Calculated properties

## FeGaGe (space group P4/nmm)
PBEsol+DMFT results
max. long-lived d moment (PM state): 0.289 Bohr magnetons
max. instantaneous d moment: 1.700 Bohr magnetons
quasiparticle mass enhancement: 1.381